Computed values

* rock-salt YBi (Fm-3m): DFT (PBEsol) near-Fermi-level density of states (DOS, window half-width ≈ 0.2 eV) 0.153 states/eV per atom, average electron speed at the Fermi level 7.386 10⁵ m/s, G_VRH 33.73 GPa, Hill Young's modulus EH 85.14 GPa, stiffness matrix element C11 146.8 GPa, stiffness matrix element C12 16.08 GPa
* ZrPt3Si3Ge (Pm): DFT (PBE) near-Fermi-level density of states (DOS, window half-width ≈ 0.2 eV) 0.474 states/eV per atom
* ReMoS4 (P-6m2): rev-vdW-DF2 near-Fermi-level density of states (DOS, window half-width ≈ 0.2 eV) 0.619 states/eV per atom
* Ni2MnGe2 (Cmcm, no. 63): DFT (PBE) (remark: doubtful) near-Fermi-level density of states (DOS, window half-width ≈ 0.2 eV) 1.409 states/eV per atom
* A15 HgTi3: DFT (PBEsol) (remark: doubtful: the average over energy may be far from the value at the Fermi level itself, and can even change the other way) near-Fermi-level density of states (DOS, window half-width ≈ 0.2 eV) 0.880 states/eV per atom
* ZrWSeTe3 (P3m1, no. 156), uniaxial strain ∥ [1-100]: -1.5%: WC near-Fermi-level density of states (DOS, window half-width ≈ 0.2 eV) 0.358 states/eV per atom
* WTiS3Te (P3m1, no. 156): DFT (PBE) near-Fermi-level density of states (DOS, window half-width ≈ 0.2 eV) 0.574 states/eV per atom, spin polarisation near the Fermi level 45.84 %, maximum site-projected spin moment 0.464 μB
* GaCaLi (P-6m2, no. 187), with the lattice vectors of LiCaSn: DFT (PBEsol) (remark: doubtful) near-Fermi-level density of states (DOS, window half-width ≈ 0.2 eV) 0.834 states/eV per atom
* Ni6PdMn (P4/mmm, no. 123): DFT (PBEsol) near-Fermi-level density of states (DOS, window half-width ≈ 0.2 eV) 1.476 states/eV per atom, spin polarisation near the Fermi level -29.14 %, maximum site-projected spin moment 3.031 μB
* VCrSe2Te2 (P-6m2, no. 187), (0001) biaxial strain, ε = -3%: rev-vdW-DF2 near-Fermi-level density of states (DOS, window half-width ≈ 0.2 eV) 0.525 states/eV per atom, spin polarisation near the Fermi level -19.48 %, maximum site-projected spin moment 0.655 μB, strain energy 15.65 meV per atom, mean in-plane normal stress in the tension-positive convention -4.033 GPa
* Zr2Si3C3Sn2 (R3m, no. 160), with the lattice vectors of Ti2Si3C3Sn2: DFT (LDA) near-Fermi-level density of states (DOS, window half-width ≈ 0.2 eV) 0.265 states/eV per atom
* Sn2CuPt (P-3m1, no. 164), (0001) biaxial strain, ε = +2%: DFT (LDA) near-Fermi-level density of states (DOS, window half-width ≈ 0.2 eV) 0.383 states/eV per atom, average electron speed at the Fermi level 8.997 10⁵ m/s, strain energy 8.174 meV per atom, mean in-plane normal stress in the tension-positive convention 3.479 GPa
* Al2Ga (I4/mmm, no. 139), uniaxial strain ∥ [100]: -0.8%: AM05 (remark: doubtful: the k-mesh, or the interpolation on it, may be too coarse) near-Fermi-level density of states (DOS, window half-width ≈ 0.2 eV) 0.346 states/eV per atom, average electron speed at the Fermi level 13.22 10⁵ m/s
* GST124 (GeSb2Te4) (R-3m, no. 166), uniaxial strain ∥ [1-100]: -0.75%: DFT (LDA) near-Fermi-level density of states (DOS, window half-width ≈ 0.2 eV) 0.330 states/eV per atom, strain energy 0.213 meV per atom, uniaxial stress (tension positive) -0.326 GPa
* VHfS4 (Cmmm, no. 65): WC near-Fermi-level density of states (DOS, window half-width ≈ 0.2 eV) 0.605 states/eV per atom, spin polarisation near the Fermi level 88.02 %, maximum site-projected spin moment 1.102 μB
* Ti2MoCN2 (Imm2), on the lattice of Ti2HfCN2: DFT (r2SCAN) near-Fermi-level density of states (DOS, window half-width ≈ 0.2 eV) 0.415 states/eV per atom